r²SCAN predicts that the (110) surface of Li2CdGe in Fm-3m (6.7 Å film) has a surface energy σ of 0.69 J/m2.

r²SCAN predicts that substitutional Fe on the Al site (Fe$_\text{Al}$) (11-fold site) in delta-Pd$_{2}$Al$_{3}$ (1/18 substitution) has a lattice parameter a of 4.211 Å, a length of lattice vector c of 5.172 Å, a mean dopant–neighbour distance over the 11 closest atoms of 2.790 Å and a ΔV$_{atom}$/V$_{atom}$ of -0.003 %.

HSE predicts that monoclinic Al$_{5}$P$_{3}$As$_{2}$ in C2 has a calculated band-gap energy of 2.19 eV.

HSE12s gives substitutional Nb on the In site (Nb$_\text{In}$) in Bi2Te3-type In$_{2}$Te$_{3}$ in R-3m (1/14 substitution) a mean density of states in a window of roughly ±0.4 eV centred on E$_{F}$ of 0.180 states/eV per atom.

WC gives a (10-10)-oriented slab of Pd$_{2}$Ga$_{2}$Al (about 11 Å thick, orientation given in the ordered crystal's axes, with thallium in place of the outermost gallium) a mean density of states in a window of roughly ±0.2 eV centred on E$_{F}$ of 0.408 states/eV per atom.

r2SCAN+D3(BJ)-ATM predicts that a neutral O interstitial in Cu3TaS3Te in R3m (32-atom cell, from the pure elements) (remark: doubtful: it includes the strain energy of another functional's geometry) has a formation energy E$_{f}$ of -0.79 eV.

HSE predicts that monoclinic Mg$_{3}$Hf$_{2}$TaN$_{6}$ in C2/m has a calculated band-gap energy of 0.00 eV.

MACE-MPA-0 (machine-learned potential) predicts that Cr3Si-type Ti$_{3}$Pt has an E$_{f}$ of -0.67 eV per atom.

r²SCAN predicts that the (10-10) surface of GdAgSi in P-62m (18.1 Å film) has a mean density of states in a window of roughly ±0.2 eV centred on E$_{F}$ of 0.222 states/eV per atom, a DOS spin polarization near E$_{F}$ of 38.28 % and a maximum local spin moment of 7.115 μ_B.

HSE predicts that a neutral H interstitial defect (H$_\text{i}$) in monoclinic Ca$_{3}$Au$_{2}$Ga$_{7}$ in C2/m (36-atom supercell, referenced to the pure elements) (remark: doubtful: it includes the strain energy of another functional's geometry) has a formation energy E$_{f}$ of 0.42 eV.

PBEsol+DMFT predicts that PdPtNiTe6 in P312 has a largest screened d-shell local moment in the paramagnetic phase of 0.116 μ_B, a largest instantaneous d-shell moment m$_{inst}$ of 1.022 μ_B and a quasiparticle mass enhancement of 1.085.

r²SCAN predicts that Ag substituting for Au (next to 2 Au, 3 In and 4 Sb) in Au4In3Sb in Pmm2 (1 in 16) has a ΔE$_{sub}$ of 0.36 eV.

r2SCAN+D3(BJ) predicts that monoclinic MnCoO$_{4}$ in C2/m has a lattice parameter a of 10.14 Å, a unit-cell parameter b of 2.835 Å and a length of lattice vector c of 4.861 Å.

SevenNet-l3i5 (machine-learned potential) predicts that monoclinic ScGaSi$_{2}$O$_{7}$ in C2 (remark: doubtful: the cell and its end members may not have kept one structure) has an E$_{mix}$ (ref. Sc$_{2}$Si$_{2}$O$_{7}$ and Ga$_{2}$Si$_{2}$O$_{7}$, both C2/m) of 8.690 meV atom⁻¹.

r2SCAN+rVV10 predicts that a neutral Hf vacancy (V$_\text{Hf}$) (site 3 of 3) in triclinic Hf$_{3}$Sn$_{2}$Se$_{5}$Te$_{5}$ in P1 (30-atom simulation cell) (remark: doubtful: the cell, or its vacuum, may be too small for this result) has a mean density of states in a window of roughly ±0.4 eV centred on E$_{F}$ of 0.319 states/eV per atom.

GGA-PBEsol gives the (1 1 0) triclinic Ti$_{5}$Mo surface in P-1 (5.3-Å-thick slab) an E$_{vac}$ − E$_{F}$ of 3.81 eV.